{"formula": "Ge4Sn2SiC", "sg": "Pm", "xc": "DFT-PBEsol", "bulk modulus [GPa]": 69}
{"formula": "NaCu2PSe4", "sg": "I-42m", "xc": "PET-OMAD-S (machine-learned potential)", "bulk modulus [GPa]": 51}
{"formula": "AlGa4As5", "sg": "#160", "xc": "PET-OMat-S (machine-learned potential)", "bulk modulus [GPa]": 61}
{"formula": "Hf3TaCN3", "sg": "#123", "xc": "MACE-MPA-0 (machine-learned potential)", "bulk modulus [GPa]": 309}
{"formula": "TaTiCN", "sg": "#44", "xc": "MACE-MPA-0 (machine-learned potential)", "bulk modulus [GPa]": 299}
{"formula": "IrSbTe", "sg": "P213", "xc": "PET-OMAD-S (machine-learned potential)", "bulk modulus [GPa]": 127}
{"formula": "AlB2-type ZrB2", "observed": "bulk modulus 215 GPa (AlB2 type)", "xc": "DFT-PBEsol", "bulk modulus [GPa]": 251}
{"formula": "Hf4InGaO2", "sg": "#187", "xc": "DFT-PBEsol", "bulk modulus [GPa]": 156}
{"formula": "FrCsRhF5", "sg": "Pmmm", "xc": "HSEsol", "bulk modulus [GPa]": 27}
{"formula": "TiVNb2O8", "sg": "#71", "xc": "hybrid DFT (HSE06)", "bulk modulus [GPa]": 243}
{"formula": "ScYN2", "sg": "#129", "xc": "PET-OMAD-S (machine-learned potential)", "bulk modulus [GPa]": 177}
{"formula": "CsCaSbCl6", "sg": "#149", "xc": "PET-OMat-S (machine-learned potential)", "bulk modulus [GPa]": 12}
{"formula": "Ti3WZn2", "sg": "#123", "xc": "DFT-PBEsol", "bulk modulus [GPa]": 141}
{"formula": "PdAg7", "sg": "#225", "xc": "DFT-PBEsol", "bulk modulus [GPa]": 129}
{"formula": "V6RhNi", "sg": "Pm-3", "xc": "PET-OMat-S (machine-learned potential)", "bulk modulus [GPa]": 195}
{"formula": "Ag4SiGeSe6", "sg": "#8", "xc": "DFT-PBEsol", "bulk modulus [GPa]": 56}
{"formula": "Al2SeS", "sg": "#10", "xc": "DFT-PBEsol", "bulk modulus [GPa]": 30}
{"formula": "BaPb2F6", "sg": "Immm", "xc": "SevenNet-0 (machine-learned potential)", "bulk modulus [GPa]": 59}
{"formula": "Zr2TaIr", "sg": "#131", "xc": "DFT-PBEsol", "bulk modulus [GPa]": 185}
{"formula": "La5Ga", "sg": "#65", "xc": "PET-OMat-S (machine-learned potential)", "bulk modulus [GPa]": 31}
{"formula": "CsNaTeBr4Cl2", "sg": "#5", "xc": "HSE12", "bulk modulus [GPa]": 9}
{"formula": "Al2CO", "sg": "#122", "xc": "MACE-MPA-0 (machine-learned potential)", "bulk modulus [GPa]": 155}
{"formula": "Hf4AgGa", "sg": "#97", "xc": "PET-MAD-S 1.6 (machine-learned potential)", "bulk modulus [GPa]": 108}
{"formula": "GaY4N5", "sg": "#44", "xc": "DFT-PBEsol", "bulk modulus [GPa]": 118}